Computed values

PBE0-D3(BJ)//ωB97X-D3(BJ) gives the gas-phase ion-pair formation e⁻ + SnCl2(thf) → SnCl(thf)⁺ + Cl⁻ + e⁻ (thf: tetrahydrofuran) (remark: not checked against measurements) a thermochemical threshold energy at 0 K of 6.47 eV.

HSE06-D3(BJ)//r2SCAN+rVV10 with a ωB97M-V cluster correction gives the etch step (*Si)Si(OH)3 + H2O(g) → *SiH + Si(OH)4(g) (H2O breaking the last Si-Si back bond; once the site has reacted with 2 H2O) on hydrogen-terminated silicon (111) with one Si-H bond per top-layer atom (periodic slab with a lateral area of 1.15 nm²) (remark: not checked against measurements) an adsorption energy before reaction (negative if bound) of -0.47 eV.

RPBE predicts that Au2Be (I4/mmm) (remark: not checked against measurements) has a ballistic conductance per area (across the (001) plane) of 0.815 ×10¹⁵ S/m², a ballistic conductance per area (across the (100) plane) of 0.840 ×10¹⁵ S/m², a ballistic conductance per area (across the (110) plane) of 0.811 ×10¹⁵ S/m², a ballistic conductance per area (across the (101) plane) of 0.831 ×10¹⁵ S/m², a ballistic conductance per area (across the (111) plane) of 0.828 ×10¹⁵ S/m² and a ballistic conductance per area (mean over all planes) of 0.834 ×10¹⁵ S/m².

DFT-LDA gives perovskite SrTiO3 with 1 La for Sr and 1 Sc for Ti in 8 formula units (one quasi-random cell, stress-free, space group R3, pseudocubic axes a ≤ b ≤ c) (remark: not checked against measurements; the cell is polar, so this may be a frozen ferroelectric's response; its symmetry isn't settled; omits the quantum motion that keeps real SrTiO3 non-polar; includes local shifts around the defects) an ionic polarization from formal charges of 11.4 μC/cm².

HSE predicts that wz-GaN:Be,Zr with 8.33% Be and 8.33% Zr as percentages of all cation sites (zero pressure, one Ga40Be4Zr4N48 SQS) (remark: this method missed its lab check) has a calculated band gap (counting any defect levels) of 3.23 eV.

r2SCAN-D4//ωB97X-D3(BJ) predicts that the gas-phase dissociative ionization e⁻ + AsO2H → AsO2⁺ + H + 2 e⁻ (remark: not checked against measurements) has a thermochemical threshold energy at 0 K of 13.15 eV.

PBE0-D3(BJ)//ωB97X-D3(BJ) gives gaseous PMe2Ph (name: dimethyl(phenyl)phosphine) (remark: not checked against measurements) a vertical ionization energy of 7.91 eV and an adiabatic ionization energy of 7.23 eV.

r2SCAN-D4//ωB97X-D3(BJ) gives the gas-phase dissociative ionization e⁻ + SiBr(NMe2)3 → Si(NMe2)3 + Br⁺ + 2 e⁻ (remark: not checked against measurements) a thermochemical threshold energy at 0 K of 16.06 eV.